formula & symmetry & system & method & distance between the film's outermost nuclei other than H [Å] & shortest distance between two atoms other than H [Å] \\
\hline
ST12 Ge (001) & - & slab thickness 7.2 Å, H-passivated & GGA-PBE & 5.692 & 2.443 \\
zinc-blende SiGe & F-43m & (110) surface, 9.9 Å film, hydrogen-capped & r²SCAN & 7.783 & 2.383 \\
ordered Sn0.5Ge0.5 (100) & #25 & slab thickness 6.6 Å, H-passivated & GGA-PBE & 4.394 & 2.475 \\
3C-SiC (110) & - & slab thickness 4.6 Å, H-passivated & GGA-PBE & 3.072 & 1.879 \\
ordered Sn0.25Ge0.75 (11-20) & #156 & slab thickness 8.4 Å, H-passivated & GGA-PBE & 6.494 & 2.484 \\
diamond cubic Si (111) & #227 & slab thickness 9.4 Å, H-passivated & GGA-PBEsol & 7.009 & 2.347 \\
α-Sn & Fd-3m & (110) surface, 9.4 Å film, hydrogen-capped & GGA-PBE & 6.912 & 2.851 \\
ordered Sn0.25Si0.75 (11-20) & #160 & slab thickness 6.1 Å, H-passivated & GGA-PBE & 4.256 & 2.360 \\
SnGeSi (11-20) & #156 & slab thickness 8.3 Å, H-passivated & GGA-PBEsol & 6.412 & 2.388 \\
ordered Sn0.25Si0.25Ge0.5 (11-20) & #160 & slab thickness 6.2 Å, H-passivated & GGA-PBEsol & 4.275 & 2.389 \\
ordered Ge0.25Si0.75 (11-20) & #160 & slab thickness 7.8 Å, H-passivated & r²SCAN & 5.841 & 2.342 \\
Si5C (100) & #119 & slab thickness 5.4 Å, H-passivated & GGA-PBEsol & 3.857 & 1.901 \\